Relaxed structures from a DFT study of an adlayer of EtCp on Al-terminated Ni2Al3(10-11)

They can include metastable forms and reference structures, such as a clean host or a free molecule. Learned potentials proposed many of the starting structures, and made any amorphous part.

A slab (Al60C7H9Ni30), relaxed in rev-vdW-DF2 with the first 50 atoms held:
106
Lattice="11.7163 0 0 -5.5533 10.3166 0 0 0 30" pbc="T T F"
Al 5.361 1.13 6
Al 1.908 3.193 6
Al -1.546 5.256 6
Al 6.716 7.32 6
Al 3.262 9.383 6
Al 2.685 0.572 6.107
Al 8.154 1.882 6.054
Al -0.769 2.635 6.107
Al 4.7 3.946 6.054
Al 7.493 4.698 6.107
Al 1.246 6.009 6.054
Al 4.039 6.762 6.107
Al -2.208 8.072 6.054
Al 0.585 8.825 6.107
Al 6.055 10.136 6.054
Ni 9.837 0.777 7.418
Ni 6.383 2.841 7.418
Ni 2.929 4.904 7.418
Ni -0.524 6.967 7.418
Ni -3.978 9.031 7.418
Ni 7.162 0.221 7.528
Ni 3.708 2.284 7.528
Ni 0.254 4.348 7.528
Ni -3.2 6.411 7.528
Ni 5.063 8.474 7.528
Al 2.598 0.427 8.839
Al -0.856 2.49 8.839
Al 7.407 4.553 8.839
Al 3.953 6.617 8.839
Al 0.499 8.68 8.839
Al 5.391 1.179 8.892
Al 8.184 1.932 8.946
Al 1.937 3.243 8.892
Al 4.73 3.995 8.946
Al -1.517 5.306 8.892
Al 1.276 6.059 8.946
Al 6.746 7.369 8.892
Al -2.178 8.122 8.946
Al 3.292 9.433 8.892
Al 6.085 10.185 8.946
Ni 7.074 0.074 10.257
Ni 3.62 2.138 10.257
Ni 0.166 4.201 10.257
Ni -3.287 6.264 10.257
Ni 4.975 8.328 10.257
Ni 0.945 1.582 10.366
Ni 9.207 3.645 10.366
Ni 5.753 5.708 10.366
Ni 2.299 7.771 10.366
Ni -1.155 9.835 10.366
Al 8.101 1.801 11.641
Al 4.653 3.856 11.644
Al 1.186 5.944 11.628
Al 6.028 10.051 11.634
Al -0.837 2.504 11.701
Al 7.429 4.59 11.732
Al 3.958 6.64 11.697
Al 6.758 7.416 11.744
Al -2.271 7.971 11.691
Al 0.522 8.708 11.732
Al 2.627 0.484 11.771
Al 5.414 1.211 11.805
Al 1.948 3.302 11.757
Al -1.482 5.343 11.752
Al 3.337 9.474 11.755
Ni -1.248 9.667 13.146
Ni 9.909 0.87 13.239
Ni 0.832 1.383 13.233
Ni 9.104 3.461 13.177
Ni 2.976 5.011 13.227
Ni 5.64 5.527 13.178
Ni 2.177 7.575 13.218
Ni -3.923 9.081 13.229
Ni 6.429 2.921 13.273
Ni -0.508 7.055 13.271
Al 8.008 1.622 14.407
Al -0.696 2.768 14.435
Al 1.986 3.126 14.439
Al 4.541 3.711 14.419
Al -1.672 5.309 14.423
Al 1.023 5.653 14.354
Al 4.112 6.873 14.432
Al 6.805 7.247 14.414
Al 3.193 9.406 14.432
Al 5.873 9.796 14.381
Al 7.481 4.683 14.521
Al 5.331 1.125 14.573
Al 0.558 8.814 14.559
Al 2.619 0.473 14.654
Al -2.278 7.989 14.663
C 4.907 0.44 16.47
C -2.152 10.303 16.479
C -2.088 8.758 16.618
C 0.128 9.496 16.773
H 1.714 6.947 16.907
H -0.774 6.291 16.959
C -0.729 8.423 17.008
H 1.157 9.518 17.139
H 5.123 1.229 17.211
H -2.886 8.274 17.2
H 2.856 0.439 17.326
C -0.358 7.098 17.597
C 1.13 6.856 17.84
H 1.299 5.846 18.24
H -0.915 7.009 18.549
H 1.546 7.579 18.557

A slab (Al60C7H9Ni30), relaxed in rev-vdW-DF2 with the first 50 atoms held:
106
Lattice="11.7163 0 0 -5.5533 10.3166 0 0 0 30" pbc="T T F"
Al 5.361 1.13 6
Al 1.908 3.193 6
Al -1.546 5.256 6
Al 6.716 7.32 6
Al 3.262 9.383 6
Al 2.685 0.572 6.107
Al 8.154 1.882 6.054
Al -0.769 2.635 6.107
Al 4.7 3.946 6.054
Al 7.493 4.698 6.107
Al 1.246 6.009 6.054
Al 4.039 6.762 6.107
Al -2.208 8.072 6.054
Al 0.585 8.825 6.107
Al 6.055 10.136 6.054
Ni 9.837 0.777 7.418
Ni 6.383 2.841 7.418
Ni 2.929 4.904 7.418
Ni -0.524 6.967 7.418
Ni -3.978 9.031 7.418
Ni 7.162 0.221 7.528
Ni 3.708 2.284 7.528
Ni 0.254 4.348 7.528
Ni -3.2 6.411 7.528
Ni 5.063 8.474 7.528
Al 2.598 0.427 8.839
Al -0.856 2.49 8.839
Al 7.407 4.553 8.839
Al 3.953 6.617 8.839
Al 0.499 8.68 8.839
Al 5.391 1.179 8.892
Al 8.184 1.932 8.946
Al 1.937 3.243 8.892
Al 4.73 3.995 8.946
Al -1.517 5.306 8.892
Al 1.276 6.059 8.946
Al 6.746 7.369 8.892
Al -2.178 8.122 8.946
Al 3.292 9.433 8.892
Al 6.085 10.185 8.946
Ni 7.074 0.074 10.257
Ni 3.62 2.138 10.257
Ni 0.166 4.201 10.257
Ni -3.287 6.264 10.257
Ni 4.975 8.328 10.257
Ni 0.945 1.582 10.366
Ni 9.207 3.645 10.366
Ni 5.753 5.708 10.366
Ni 2.299 7.771 10.366
Ni -1.155 9.835 10.366
Al 8.132 1.798 11.637
Al 4.656 3.862 11.64
Al 1.192 5.93 11.643
Al -2.271 8.012 11.634
Al 7.429 4.567 11.706
Al 3.975 6.656 11.723
Al 0.501 8.705 11.705
Al 3.306 9.48 11.75
Al 5.996 10.035 11.699
Al 2.636 0.477 11.768
Al 5.441 1.22 11.751
Al -0.828 2.544 11.767
Al 1.966 3.294 11.755
Al -1.507 5.367 11.758
Al 6.781 7.405 11.75
Ni 9.901 0.83 13.235
Ni 0.861 1.426 13.151
Ni 6.452 2.929 13.246
Ni 9.102 3.442 13.244
Ni 2.981 4.995 13.245
Ni 5.647 5.524 13.186
Ni -0.478 7.069 13.245
Ni 2.184 7.587 13.19
Ni -3.964 9.112 13.234
Ni -1.284 9.642 13.242
Al 5.28 1.15 14.426
Al 7.968 1.533 14.379
Al 4.544 3.685 14.397
Al 7.558 4.82 14.439
Al -1.494 5.201 14.442
Al 1.083 5.735 14.411
Al 6.611 7.372 14.427
Al -2.431 7.738 14.372
Al 0.66 8.939 14.439
Al 3.353 9.318 14.425
Al 1.912 3.167 14.482
Al 4.039 6.765 14.502
Al -0.794 2.546 14.643
Al 2.614 0.484 14.666
Al 5.995 10.043 14.694
C 0.317 0.531 16.502
C -0.186 2.01 16.541
C 1.865 0.633 16.612
C 1.018 2.8 16.933
H 4.272 2.048 17.032
C 2.14 2.013 17.068
H 3.544 4.502 17.109
H -1.031 2.17 17.233
H 0.966 3.846 17.242
H -3.212 10.169 17.227
H 6.061 10.268 17.343
C 3.447 2.397 17.686
C 3.63 3.876 18.014
H 4.62 4.06 18.455
H 3.55 1.793 18.608
H 2.871 4.228 18.729

A slab (Al60C7H9Ni30), relaxed in rev-vdW-DF2 with the first 50 atoms held:
106
Lattice="11.7163 0 0 -5.5533 10.3166 0 0 0 30" pbc="T T F"
Al 5.361 1.13 6
Al 1.908 3.193 6
Al -1.546 5.256 6
Al 6.716 7.32 6
Al 3.262 9.383 6
Al 2.685 0.572 6.107
Al 8.154 1.882 6.054
Al -0.769 2.635 6.107
Al 4.7 3.946 6.054
Al 7.493 4.698 6.107
Al 1.246 6.009 6.054
Al 4.039 6.762 6.107
Al -2.208 8.072 6.054
Al 0.585 8.825 6.107
Al 6.055 10.136 6.054
Ni 9.837 0.777 7.418
Ni 6.383 2.841 7.418
Ni 2.929 4.904 7.418
Ni -0.524 6.967 7.418
Ni -3.978 9.031 7.418
Ni 7.162 0.221 7.528
Ni 3.708 2.284 7.528
Ni 0.254 4.348 7.528
Ni -3.2 6.411 7.528
Ni 5.063 8.474 7.528
Al 2.598 0.427 8.839
Al -0.856 2.49 8.839
Al 7.407 4.553 8.839
Al 3.953 6.617 8.839
Al 0.499 8.68 8.839
Al 5.391 1.179 8.892
Al 8.184 1.932 8.946
Al 1.937 3.243 8.892
Al 4.73 3.995 8.946
Al -1.517 5.306 8.892
Al 1.276 6.059 8.946
Al 6.746 7.369 8.892
Al -2.178 8.122 8.946
Al 3.292 9.433 8.892
Al 6.085 10.185 8.946
Ni 7.074 0.074 10.257
Ni 3.62 2.138 10.257
Ni 0.166 4.201 10.257
Ni -3.287 6.264 10.257
Ni 4.975 8.328 10.257
Ni 0.945 1.582 10.366
Ni 9.207 3.645 10.366
Ni 5.753 5.708 10.366
Ni 2.299 7.771 10.366
Ni -1.155 9.835 10.366
Al 4.678 3.861 11.637
Al 1.202 5.926 11.639
Al -2.262 7.993 11.643
Al 5.992 10.075 11.635
Al 2.6 0.452 11.705
Al 5.406 1.227 11.75
Al 8.095 1.782 11.699
Al 3.975 6.63 11.706
Al 0.521 8.719 11.723
Al -0.817 2.541 11.768
Al 1.987 3.283 11.751
Al 7.435 4.607 11.767
Al -1.487 5.358 11.755
Al 6.756 7.43 11.758
Al 3.327 9.468 11.75
Ni 9.852 0.859 13.235
Ni 0.815 1.389 13.242
Ni 6.447 2.893 13.235
Ni 9.123 3.49 13.151
Ni 2.999 4.992 13.246
Ni 5.649 5.505 13.244
Ni -0.473 7.058 13.245
Ni 2.193 7.587 13.187
Ni -3.932 9.133 13.245
Ni -1.27 9.65 13.19
Al 2.76 0.685 14.439
Al 5.452 1.065 14.425
Al 1.827 3.213 14.426
Al 4.515 3.596 14.379
Al 1.09 5.747 14.396
Al 4.104 6.883 14.439
Al 6.769 7.264 14.442
Al -2.371 7.799 14.411
Al 3.157 9.436 14.427
Al 5.832 9.802 14.373
Al -1.543 5.231 14.483
Al 0.585 8.828 14.502
Al 7.468 4.608 14.643
Al 8.095 1.79 14.695
Al -0.839 2.548 14.666
C 8.581 2.595 16.502
C 8.075 4.072 16.541
C 10.129 2.699 16.612
C -2.439 4.865 16.934
H 0.816 4.116 17.033
C -1.315 4.08 17.068
H 0.088 6.569 17.1
H 10.607 1.92 17.228
H 7.229 4.23 17.233
H -2.493 5.911 17.243
H 8.163 2.013 17.343
C -0.009 4.467 17.686
C 0.173 5.947 18.008
H 1.163 6.133 18.449
H 0.094 3.866 18.61
H -0.586 6.302 18.721

A slab (Al60C7H9Ni30), relaxed in rev-vdW-DF2 with the first 50 atoms held:
106
Lattice="11.7163 0 0 -5.5533 10.3166 0 0 0 30" pbc="T T F"
Al 5.361 1.13 6
Al 1.908 3.193 6
Al -1.546 5.256 6
Al 6.716 7.32 6
Al 3.262 9.383 6
Al 2.685 0.572 6.107
Al 8.154 1.882 6.054
Al -0.769 2.635 6.107
Al 4.7 3.946 6.054
Al 7.493 4.698 6.107
Al 1.246 6.009 6.054
Al 4.039 6.762 6.107
Al -2.208 8.072 6.054
Al 0.585 8.825 6.107
Al 6.055 10.136 6.054
Ni 9.837 0.777 7.418
Ni 6.383 2.841 7.418
Ni 2.929 4.904 7.418
Ni -0.524 6.967 7.418
Ni -3.978 9.031 7.418
Ni 7.162 0.221 7.528
Ni 3.708 2.284 7.528
Ni 0.254 4.348 7.528
Ni -3.2 6.411 7.528
Ni 5.063 8.474 7.528
Al 2.598 0.427 8.839
Al -0.856 2.49 8.839
Al 7.407 4.553 8.839
Al 3.953 6.617 8.839
Al 0.499 8.68 8.839
Al 5.391 1.179 8.892
Al 8.184 1.932 8.946
Al 1.937 3.243 8.892
Al 4.73 3.995 8.946
Al -1.517 5.306 8.892
Al 1.276 6.059 8.946
Al 6.746 7.369 8.892
Al -2.178 8.122 8.946
Al 3.292 9.433 8.892
Al 6.085 10.185 8.946
Ni 7.074 0.074 10.257
Ni 3.62 2.138 10.257
Ni 0.166 4.201 10.257
Ni -3.287 6.264 10.257
Ni 4.975 8.328 10.257
Ni 0.945 1.582 10.366
Ni 9.207 3.645 10.366
Ni 5.753 5.708 10.366
Ni 2.299 7.771 10.366
Ni -1.155 9.835 10.366
Al 8.09 1.822 11.636
Al 1.223 5.925 11.634
Al -2.251 7.987 11.643
Al 6.003 10.056 11.641
Al 2.623 0.466 11.726
Al 5.426 1.214 11.75
Al -0.854 2.515 11.705
Al 4.64 3.846 11.7
Al 0.52 8.694 11.705
Al 3.303 9.496 11.75
Al 1.952 3.291 11.75
Al 7.441 4.603 11.766
Al -1.468 5.344 11.758
Al 3.979 6.673 11.766
Al 6.777 7.42 11.755
Ni 5.659 5.56 13.15
Ni 9.884 0.88 13.246
Ni 0.834 1.4 13.186
Ni 6.398 2.922 13.235
Ni 9.08 3.455 13.241
Ni 2.996 4.956 13.236
Ni -0.454 7.057 13.243
Ni 2.19 7.567 13.239
Ni -3.922 9.117 13.25
Ni -1.263 9.648 13.19
Al 5.255 1.184 14.425
Al 7.932 1.551 14.376
Al -0.69 2.75 14.438
Al 2.009 3.124 14.426
Al -1.619 5.276 14.441
Al 1.061 5.654 14.373
Al -2.366 7.799 14.409
Al 0.651 8.949 14.437
Al 3.318 9.322 14.423
Al 5.899 9.872 14.4
Al 2.683 0.568 14.509
Al 6.697 7.306 14.485
Al 7.431 4.627 14.639
Al 4.651 3.858 14.7
Al 3.999 6.668 14.658
C 5.134 4.673 16.506
C 6.68 4.913 16.538
C 4.504 6.092 16.605
C 6.82 6.352 16.903
C 5.603 6.987 17.027
H 4.612 8.886 17.08
H 7.215 4.247 17.236
H 3.597 6.158 17.227
H 7.767 6.807 17.204
H 4.816 4.039 17.352
C 5.386 8.333 17.644
H 6.312 8.931 17.587
C 4.94 8.211 19.111
H 4.003 7.641 19.192
H 4.77 9.206 19.545
H 5.703 7.696 19.712

A slab (Al60C7H9Ni30), relaxed in rev-vdW-DF2 with the first 50 atoms held:
106
Lattice="11.7163 0 0 -5.5533 10.3166 0 0 0 30" pbc="T T F"
Al 5.361 1.13 6
Al 1.908 3.193 6
Al -1.546 5.256 6
Al 6.716 7.32 6
Al 3.262 9.383 6
Al 2.685 0.572 6.107
Al 8.154 1.882 6.054
Al -0.769 2.635 6.107
Al 4.7 3.946 6.054
Al 7.493 4.698 6.107
Al 1.246 6.009 6.054
Al 4.039 6.762 6.107
Al -2.208 8.072 6.054
Al 0.585 8.825 6.107
Al 6.055 10.136 6.054
Ni 9.837 0.777 7.418
Ni 6.383 2.841 7.418
Ni 2.929 4.904 7.418
Ni -0.524 6.967 7.418
Ni -3.978 9.031 7.418
Ni 7.162 0.221 7.528
Ni 3.708 2.284 7.528
Ni 0.254 4.348 7.528
Ni -3.2 6.411 7.528
Ni 5.063 8.474 7.528
Al 2.598 0.427 8.839
Al -0.856 2.49 8.839
Al 7.407 4.553 8.839
Al 3.953 6.617 8.839
Al 0.499 8.68 8.839
Al 5.391 1.179 8.892
Al 8.184 1.932 8.946
Al 1.937 3.243 8.892
Al 4.73 3.995 8.946
Al -1.517 5.306 8.892
Al 1.276 6.059 8.946
Al 6.746 7.369 8.892
Al -2.178 8.122 8.946
Al 3.292 9.433 8.892
Al 6.085 10.185 8.946
Ni 7.074 0.074 10.257
Ni 3.62 2.138 10.257
Ni 0.166 4.201 10.257
Ni -3.287 6.264 10.257
Ni 4.975 8.328 10.257
Ni 0.945 1.582 10.366
Ni 9.207 3.645 10.366
Ni 5.753 5.708 10.366
Ni 2.299 7.771 10.366
Ni -1.155 9.835 10.366
Al 4.675 3.861 11.631
Al 1.191 5.929 11.642
Al -2.253 7.983 11.644
Al 5.995 10.073 11.63
Al 2.604 0.454 11.701
Al 5.406 1.222 11.75
Al 8.094 1.785 11.673
Al 1.986 3.287 11.747
Al 3.974 6.635 11.701
Al 0.52 8.716 11.729
Al 3.325 9.471 11.747
Al -0.825 2.531 11.752
Al 7.435 4.607 11.763
Al -1.497 5.336 11.814
Al 6.758 7.43 11.754
Ni 9.111 3.471 13.145
Ni 0.819 1.388 13.228
Ni 6.436 2.889 13.23
Ni 3.003 5.001 13.229
Ni 5.646 5.506 13.231
Ni 2.196 7.586 13.183
Ni -3.928 9.136 13.226
Ni -1.27 9.659 13.179
Ni 9.854 0.859 13.261
Ni -0.476 7.052 13.27
Al 2.747 0.68 14.443
Al 5.435 1.063 14.428
Al 1.838 3.223 14.42
Al 4.512 3.612 14.378
Al 1.1 5.746 14.409
Al 4.115 6.884 14.438
Al 6.797 7.253 14.434
Al -2.362 7.837 14.419
Al 3.152 9.425 14.414
Al 5.844 9.787 14.364
Al 0.574 8.817 14.513
Al 8.073 1.773 14.612
Al -0.807 2.595 14.603
Al 7.449 4.601 14.625
Al -1.566 5.258 14.593
C -1.988 4.491 16.444
C 8.187 4.168 16.485
C -1.299 3.105 16.593
C 8.121 2.687 16.781
H 10.284 0.232 16.866
C 9.393 2.164 17.008
H 7.215 2.209 17.163
H -0.364 3.072 17.17
H 7.654 4.747 17.259
H -1.701 5.163 17.272
H 2.265 10.111 17.345
C 9.721 0.834 17.612
C 8.543 0.023 18.142
H 10.451 1.023 18.42
H 3.337 9.384 18.558
H 8.011 0.568 18.936

A slab (Al60C14H18Ni30), relaxed in rev-vdW-DF2 with the first 50 atoms held:
122
Lattice="11.7163 0 0 -5.5533 10.3166 0 0 0 30" pbc="T T F"
Al 5.361 1.13 6
Al 1.908 3.193 6
Al -1.546 5.256 6
Al 6.716 7.32 6
Al 3.262 9.383 6
Al 2.685 0.572 6.107
Al 8.154 1.882 6.054
Al -0.769 2.635 6.107
Al 4.7 3.946 6.054
Al 7.493 4.698 6.107
Al 1.246 6.009 6.054
Al 4.039 6.762 6.107
Al -2.208 8.072 6.054
Al 0.585 8.825 6.107
Al 6.055 10.136 6.054
Ni 9.837 0.777 7.418
Ni 6.383 2.841 7.418
Ni 2.929 4.904 7.418
Ni -0.524 6.967 7.418
Ni -3.978 9.031 7.418
Ni 7.162 0.221 7.528
Ni 3.708 2.284 7.528
Ni 0.254 4.348 7.528
Ni -3.2 6.411 7.528
Ni 5.063 8.474 7.528
Al 2.598 0.427 8.839
Al -0.856 2.49 8.839
Al 7.407 4.553 8.839
Al 3.953 6.617 8.839
Al 0.499 8.68 8.839
Al 5.391 1.179 8.892
Al 8.184 1.932 8.946
Al 1.937 3.243 8.892
Al 4.73 3.995 8.946
Al -1.517 5.306 8.892
Al 1.276 6.059 8.946
Al 6.746 7.369 8.892
Al -2.178 8.122 8.946
Al 3.292 9.433 8.892
Al 6.085 10.185 8.946
Ni 7.074 0.074 10.257
Ni 3.62 2.138 10.257
Ni 0.166 4.201 10.257
Ni -3.287 6.264 10.257
Ni 4.975 8.328 10.257
Ni 0.945 1.582 10.366
Ni 9.207 3.645 10.366
Ni 5.753 5.708 10.366
Ni 2.299 7.771 10.366
Ni -1.155 9.835 10.366
Al 4.686 3.853 11.631
Al 1.171 5.952 11.631
Al 6.019 10.075 11.62
Al 2.616 0.48 11.742
Al 8.088 1.79 11.673
Al -0.817 2.532 11.742
Al 1.979 3.313 11.722
Al 3.967 6.641 11.688
Al 6.755 7.441 11.73
Al -2.258 7.97 11.673
Al 3.35 9.475 11.73
Al 5.401 1.213 11.801
Al 7.439 4.614 11.77
Al -1.492 5.331 11.801
Al 0.536 8.738 11.77
Ni 9.115 3.477 13.132
Ni -1.259 9.675 13.132
Ni 9.886 0.873 13.221
Ni 0.824 1.38 13.233
Ni 6.441 2.894 13.229
Ni 3.003 5.027 13.194
Ni 5.638 5.517 13.201
Ni -0.505 7.043 13.229
Ni 2.186 7.58 13.201
Ni -3.917 9.119 13.221
Al 5.812 9.729 14.32
Al 1.911 3.2 14.375
Al 4.524 3.645 14.367
Al 1.065 5.712 14.368
Al 4.151 6.949 14.405
Al 6.899 7.199 14.359
Al 3.069 9.487 14.359
Al 2.688 0.564 14.57
Al 5.461 1.066 14.56
Al 8.102 1.77 14.583
Al -0.778 2.634 14.571
Al 7.414 4.561 14.646
Al -1.649 5.314 14.561
Al -2.282 7.973 14.584
Al 0.502 8.69 14.646
C 4.934 0.378 16.426
C -2.005 4.524 16.427
C 8.184 4.147 16.499
C -0.228 9.171 16.5
C 3.385 0.389 16.556
C -1.261 3.167 16.558
H 10.458 0.304 16.782
C 8.177 2.664 16.776
C -1.529 8.462 16.777
H -4.689 9.352 16.784
C 9.468 2.182 16.97
C -2.566 9.369 16.97
H 2.942 1.215 17.13
H 7.289 2.144 17.148
H -0.322 3.167 17.13
H -1.567 7.434 17.149
H 7.674 6.935 17.195
H 2.471 10.044 17.198
H 5.394 0.944 17.258
H 7.644 4.693 17.291
H -1.725 5.198 17.258
H 0.51 8.954 17.292
C 9.857 0.854 17.539
C -3.92 9.081 17.54
C 7.557 7.655 18.021
C 3.162 10.284 18.022
H 10.566 1.053 18.364
H 6.536 7.544 18.416
H 3.549 9.332 18.417
H -4.079 9.799 18.366
H 8.134 0.458 18.817
H -3.45 7.375 18.814

A slab (Al60C14H18Ni30), relaxed in rev-vdW-DF2 with the first 50 atoms held:
122
Lattice="11.7163 0 0 -5.5533 10.3166 0 0 0 30" pbc="T T F"
Al 5.361 1.13 6
Al 1.908 3.193 6
Al -1.546 5.256 6
Al 6.716 7.32 6
Al 3.262 9.383 6
Al 2.685 0.572 6.107
Al 8.154 1.882 6.054
Al -0.769 2.635 6.107
Al 4.7 3.946 6.054
Al 7.493 4.698 6.107
Al 1.246 6.009 6.054
Al 4.039 6.762 6.107
Al -2.208 8.072 6.054
Al 0.585 8.825 6.107
Al 6.055 10.136 6.054
Ni 9.837 0.777 7.418
Ni 6.383 2.841 7.418
Ni 2.929 4.904 7.418
Ni -0.524 6.967 7.418
Ni -3.978 9.031 7.418
Ni 7.162 0.221 7.528
Ni 3.708 2.284 7.528
Ni 0.254 4.348 7.528
Ni -3.2 6.411 7.528
Ni 5.063 8.474 7.528
Al 2.598 0.427 8.839
Al -0.856 2.49 8.839
Al 7.407 4.553 8.839
Al 3.953 6.617 8.839
Al 0.499 8.68 8.839
Al 5.391 1.179 8.892
Al 8.184 1.932 8.946
Al 1.937 3.243 8.892
Al 4.73 3.995 8.946
Al -1.517 5.306 8.892
Al 1.276 6.059 8.946
Al 6.746 7.369 8.892
Al -2.178 8.122 8.946
Al 3.292 9.433 8.892
Al 6.085 10.185 8.946
Ni 7.074 0.074 10.257
Ni 3.62 2.138 10.257
Ni 0.166 4.201 10.257
Ni -3.287 6.264 10.257
Ni 4.975 8.328 10.257
Ni 0.945 1.582 10.366
Ni 9.207 3.645 10.366
Ni 5.753 5.708 10.366
Ni 2.299 7.771 10.366
Ni -1.155 9.835 10.366
Al 4.678 3.865 11.633
Al 1.185 5.952 11.634
Al 6.019 10.076 11.632
Al 5.414 1.24 11.736
Al 8.104 1.779 11.704
Al 1.976 3.309 11.731
Al -1.475 5.355 11.738
Al 3.965 6.638 11.699
Al 6.747 7.442 11.738
Al -2.274 7.979 11.703
Al 3.355 9.468 11.739
Al 2.621 0.494 11.766
Al -0.807 2.542 11.766
Al 7.442 4.62 11.767
Al 0.541 8.742 11.767
Ni 9.119 3.495 13.14
Ni -1.245 9.686 13.14
Ni 9.885 0.87 13.217
Ni 6.461 2.904 13.217
Ni 2.995 5.014 13.223
Ni 5.642 5.516 13.216
Ni -0.506 7.064 13.219
Ni 2.182 7.583 13.217
Ni -3.919 9.118 13.217
Ni 0.823 1.377 13.258
Al 5.823 9.749 14.35
Al 5.487 1.058 14.422
Al 1.897 3.176 14.389
Al 4.528 3.609 14.352
Al -1.666 5.33 14.427
Al 1.033 5.698 14.354
Al 4.145 6.941 14.412
Al 6.888 7.217 14.376
Al 3.086 9.488 14.377
Al 2.688 0.521 14.635
Al -0.814 2.612 14.634
Al 8.121 1.79 14.69
Al 7.427 4.576 14.661
Al -2.276 7.997 14.687
Al 0.506 8.709 14.665
C 8.619 2.602 16.503
C -1.8 8.817 16.502
C 10.16 2.769 16.593
C 8.049 4.051 16.561
C -0.255 8.999 16.568
C -2.38 10.255 16.594
C 5.489 0.11 16.939
C -2.493 4.897 16.915
C 4.298 0.792 17.033
H 3.445 2.758 16.976
C -1.331 4.166 17.016
H 0.811 4.244 17.041
H 2.256 0.032 17.197
H 6.452 0.536 17.233
H -1.036 2.011 17.201
H -2.571 5.948 17.207
H 8.244 1.994 17.347
H 7.203 4.176 17.259
H -2.163 8.199 17.344
H 0.254 8.302 17.258
H 0.016 5.761 17.511
C 4.129 2.162 17.612
H 5.099 2.689 17.621
C -0.046 4.662 17.603
H 2.566 1.626 19.048
C 3.553 2.111 19.037
C 0.085 4.262 19.083
H 0.044 3.169 19.202
H 3.435 3.127 19.442
H 1.042 4.613 19.494
H 4.215 1.546 19.709
H -0.729 4.698 19.679

A slab (Al60C14H18Ni30), relaxed in rev-vdW-DF2 with the first 50 atoms held:
122
Lattice="11.7163 0 0 -5.5533 10.3166 0 0 0 30" pbc="T T F"
Al 5.361 1.13 6
Al 1.908 3.193 6
Al -1.546 5.256 6
Al 6.716 7.32 6
Al 3.262 9.383 6
Al 2.685 0.572 6.107
Al 8.154 1.882 6.054
Al -0.769 2.635 6.107
Al 4.7 3.946 6.054
Al 7.493 4.698 6.107
Al 1.246 6.009 6.054
Al 4.039 6.762 6.107
Al -2.208 8.072 6.054
Al 0.585 8.825 6.107
Al 6.055 10.136 6.054
Ni 9.837 0.777 7.418
Ni 6.383 2.841 7.418
Ni 2.929 4.904 7.418
Ni -0.524 6.967 7.418
Ni -3.978 9.031 7.418
Ni 7.162 0.221 7.528
Ni 3.708 2.284 7.528
Ni 0.254 4.348 7.528
Ni -3.2 6.411 7.528
Ni 5.063 8.474 7.528
Al 2.598 0.427 8.839
Al -0.856 2.49 8.839
Al 7.407 4.553 8.839
Al 3.953 6.617 8.839
Al 0.499 8.68 8.839
Al 5.391 1.179 8.892
Al 8.184 1.932 8.946
Al 1.937 3.243 8.892
Al 4.73 3.995 8.946
Al -1.517 5.306 8.892
Al 1.276 6.059 8.946
Al 6.746 7.369 8.892
Al -2.178 8.122 8.946
Al 3.292 9.433 8.892
Al 6.085 10.185 8.946
Ni 7.074 0.074 10.257
Ni 3.62 2.138 10.257
Ni 0.166 4.201 10.257
Ni -3.287 6.264 10.257
Ni 4.975 8.328 10.257
Ni 0.945 1.582 10.366
Ni 9.207 3.645 10.366
Ni 5.753 5.708 10.366
Ni 2.299 7.771 10.366
Ni -1.155 9.835 10.366
Al 4.68 3.864 11.637
Al 1.184 5.953 11.637
Al 6.017 10.073 11.625
Al 5.415 1.238 11.745
Al 8.1 1.782 11.702
Al 1.978 3.311 11.729
Al -1.477 5.354 11.745
Al 3.966 6.639 11.699
Al 6.747 7.438 11.739
Al -2.27 7.976 11.702
Al 3.351 9.466 11.739
Al 2.619 0.492 11.76
Al -0.808 2.54 11.76
Al 7.444 4.618 11.769
Al 0.538 8.743 11.769
Ni 9.127 3.488 13.139
Ni -1.255 9.69 13.139
Ni 9.878 0.864 13.204
Ni 0.821 1.374 13.245
Ni 6.457 2.912 13.225
Ni 2.997 5.016 13.22
Ni 5.65 5.521 13.219
Ni -0.497 7.066 13.225
Ni 2.183 7.591 13.219
Ni -3.921 9.107 13.204
Al 5.821 9.744 14.334
Al 5.431 1.088 14.446
Al 1.896 3.174 14.385
Al 4.533 3.641 14.364
Al -1.616 5.298 14.446
Al 1.057 5.717 14.364
Al 4.147 6.942 14.412
Al 6.886 7.222 14.382
Al 3.095 9.487 14.382
Al 2.65 0.494 14.629
Al -0.822 2.568 14.629
Al 8.096 1.78 14.68
Al 7.462 4.587 14.661
Al -2.271 7.972 14.68
Al 0.501 8.744 14.661
C 8.609 2.592 16.49
C 8.154 4.083 16.545
C -1.799 8.81 16.49
C -0.27 9.115 16.545
C 10.154 2.647 16.595
C -2.483 10.195 16.595
C 5.362 0.256 16.892
C -2.317 4.843 16.892
H 3.003 2.624 17.011
H 5.433 3.334 16.981
H 0.887 3.89 17.01
H 0.359 6.365 16.983
C 4.108 0.809 17.054
C -1.236 4.002 17.054
H 6.289 0.74 17.209
H 10.629 1.831 17.162
H -2.331 5.888 17.209
H -3.427 10.227 17.162
H 8.182 2.017 17.333
H 7.355 4.274 17.28
H -2.103 8.161 17.333
H 0.277 8.503 17.281
C 3.756 2.13 17.658
C 0.094 4.317 17.658
C 4.913 3.084 17.921
C 0.385 5.788 17.923
H 4.557 4.024 18.368
H 1.381 5.92 18.37
H 3.218 1.913 18.601
H 5.66 2.644 18.599
H 0.158 3.739 18.601
H -0.357 6.237 18.601
